First-principles data

We ran DFT-HSE06 on Sc6Bi2SbSe3 [C2/m, no. 12] and found that its formation energy is -1.3 eV per atom.

When Cr5Ge3C [P63/mcm, no. 193] is calculated with DFT-HSE06, the density of states within about 0.4 eV of the Fermi level is 0.253 states/eV per atom, the spin polarisation near the Fermi level is -21.80 % and the largest spin moment on one atom is 2.743 μB.

We ran SCAN+rVV10 on a (001)-oriented surface of magnesium orthosilicate (Mg2SiO4) [Fddd, no. 70] (13.5 Å thick film) and found that its ionization potential is 7.2 eV.

We ran EV93 on Fe5Si (10-10) [P-3m1, no. 164] (13.6 Å thick film) and found that its calculated band gap is 0.0 eV.

When MgHfPt2Bi2 (110) [I-42d, no. 122] (6.8 Å thick film) is calculated with PET-OMat-S (machine-learned potential), the surface energy is 0.9 J/m².

When a neutral Pb-on-Zr antisite (8-fold site) in Zr5Pb3Sb [P63/mcm] (36-atom cell, from the pure elements) is calculated with DFT-r2SCAN, the formation energy is 2.5 eV.

We ran DFT-r2SCAN on KFeAgF6 [C2] and found that its largest spin moment on one atom is 4.069 μB.

When Ta at the Hf position in CuBiHfS4 [Imma, no. 74] (substituted fraction x = 1/4) is calculated with AM05 (remark: doubtful), the net spin moment of the cell is 0.110 μB and the largest spin moment on one atom is 0.055 μB.

We ran DFT (LDA) on CoNb2Se6 [C2/m, no. 12] (remark: doubtful: it includes the strain energy of another functional's geometry) and found that its formation energy is -0.6 eV per atom.

When Sr4RhAg2 (110) [C2/m, no. 12] (4.4 Å thick film) is calculated with DFT-r2SCAN, the surface energy is 0.6 J/m².

When TlCdSbBr6 (11-20) [P312, no. 149] (7.1 Å thick film) is calculated with DFT-PBEsol, the ionization potential is 6.7 eV.

When a neutral Pd-on-Zn antisite in PdCuZn2 [Fm-3m] (32-atom cell) is calculated with DFT-r2SCAN, the density of states within about 0.4 eV of the Fermi level is 0.322 states/eV per atom.

When ordered Mg0.75Zn0.25O (010) [Cm, no. 8] (6.6 Å thick film) is calculated with DFT-r2SCAN, the ionization potential is 5.7 eV.

We ran DFT-PBEsol on MnFe2B [I-4, no. 82] and found that its net magnetic moment is 0.1 μB per atom.

We ran DFT-HSE06 on a (001)-oriented slab of MgZrSb (thickness t ≈ 7 Å (ordered-cell indices)) and found that its density of states within about 0.2 eV of the Fermi level is 0.429 states/eV per atom.

Measurements on TiO2 (rutile, P42/mnm) find an electron affinity of 4 eV (single crystal, derived from Au barrier height, assuming effective mass 9 m0, Au Schottky barrier). When a (110)-oriented surface of rutile (titanium dioxide) (13.0 Å thick film) is calculated with DFT-PBEsol, the electron affinity is 5.3 eV.

We ran DFT (LDA) on MgLi2SiSe4 [I-42m] and found that its formation energy is -1.0 eV per atom.

When the (110) surface of ZrAg2In [Fm-3m] (7.1 Å film) is calculated with DFT-r2SCAN, the mean distance to the nearest neighbour is 2.896 Å, the distance between the film's outermost nuclei is 5.089 Å and the shortest distance between two atoms is 2.815 Å.

We ran HSE06+D3(BJ) on P at the S position (next to 3 Ta) in Ta2Sn3S2Se8 [P3m1, no. 156] (substituted fraction x = 1/6) and found that its density of states within about 0.4 eV of the Fermi level is 0.227 states/eV per atom.

When YbHg2 [P6/mmm, no. 191] is calculated with PET-OMat-S (machine-learned potential), the bulk modulus is 66 GPa.

We ran DFT-PBEsol on TiAgIn [P63/mmc, no. 194] and found that its lowest optical phonon at the zone centre (negative if imaginary) is 51.09 cm⁻¹.

We ran DFT-r2SCAN on a (001)-oriented surface of indium diiodide (InI2) [Pnna, no. 52] (16.6 Å thick film) and found that its electron affinity is 4.1 eV.

When Pd substituting for Cu (site 1 of 2) in kesterite Cu2ZnGeS4 [I-4] (1 in 8) is calculated with DFT-r2SCAN, the substitution energy is 1.2 eV.

When a sheet of BiSeBr [P63mc] (1 layer) is calculated with r²SCAN+D3(BJ) (remark: doubtful), the electron affinity is 4.8 eV.